DFT results

Crystal  Symmetry  System  Theory  Remark  Result
tungsten triselenide (WSe3)  P4/mbm, tetragonal  -  r²SCAN  -  calculated lowest direct band-gap energy E_dir 0.839 eV
MnNiO8S2  P-3m1, trigonal  -  HSE06  -  V/N 11.6 Å³/atom
FeCoAl4O8  F-43m  -  MACE-MPA-0 (machine-learned potential)  not the ground state  minimum optical phonon frequency ω_min at the Γ point (imaginary modes negative) 186.4 cm⁻¹
ordered AgInS1.5Te0.25Se0.25  P1, triclinic  -  PET-MAD-S 1.6 (machine-learned potential)  -  ΔEf -0.55 eV per atom
C6H10INO2  P-1, triclinic  under 2 GPa  HSE06+D3(BJ)  -  calculated lowest direct band-gap energy E_dir 5.002 eV
O6Sb2Sn  C2/c, monoclinic  -2.4% (001) biaxial strain  r²SCAN  -  energy relative to the unstrained structure 12.03 meV/atom; average of the two in-plane principal stresses (tension taken as positive) -6.172 GPa
C7H4Cl2O  P2_1, monoclinic  under 2 GPa  HSE06+D3(BJ)  -  calculated lowest direct band-gap energy E_dir 3.420 eV
C2N2S2Se  Pnma  at 0.5 GPa  r2SCAN+D3(BJ)  -  electron effective mass m* 0.75 m₀